## IrCa4 (#221), neutral point defect V_Ca (2-fold site), 40-atom cell, Ca-rich
mBEEF results
remark: doubtful: it includes the strain energy of another functional's geometry
defect formation enthalpy ΔH_f: -0.2 eV

## Sn3La3Ca2 (#193), neutral point defect V_Ca, 32-atom cell, from the pure elements
r²SCAN results
defect formation enthalpy ΔH_f: 1.5 eV

## CoLaSr(100) surface (#63), 7.8 Å film
HSE06 results
electronic density of states near the Fermi level (within about 0.2 eV): 0.632 states/eV per atom
spin polarization P close to the Fermi level: -6.91 %
max. atomic spin moment m_s: 1.499 μ_B

## SnCu2Pd2 (#12)
HSE06 results
remark: doubtful: it includes the strain energy of another functional's geometry
formation energy from the elements: -0.4 eV/atom